With PBEsol, we obtain for the (110) surface plane of Y-Ru-Rh-Sn compound YRuRhSn in #216 (6.9 Å thick) a surface energy of 1.53 J/m2. With MACE-MPA-0 (machine-learned potential), we obtain for the magnesium hafnium zirconium nitride MgHfZr3N5 in #8 a bulk modulus of 220 GPa. Calculations on the (001) surface of TlPO3 in P21/c (12.1 Å film) with HSE12s yield a calculated band gap of 5.26 eV. With PBEsol+D3(BJ), we obtain for a neutral Ge interstitial in Sn5GeSi4 in #8 (30-atom cell, chemical potentials of the pure elements) (remark: doubtful: it includes the strain energy of another functional's geometry) a defect formation energy of 2.21 eV.